First-principles data

Q: What does LAK ΔSCF on r²SCAN geometries give for a Zn atom (neighbours O at 1.90, 1.99, 1.99 and 2.00 Å; nearest metal Ga at 3.15 Å; 2.29 Å from the defect) at interstitial H (charge +1; as a hydroxyl; nearest metals Zn at 2.3 Å, Zn at 2.3 Å, Zn at 2.6 Å, Zn at 2.6 Å and In at 2.8 Å) in amorphous InGaZnO4 (remark: not checked against measurements; a learned potential made the glass; without the cell's charged background, about 0.2 eV higher per unit of positive charge)?
A: The ΔBE(Zn 2p) relative to the Zn mean in the defect-free film is -0.04 eV.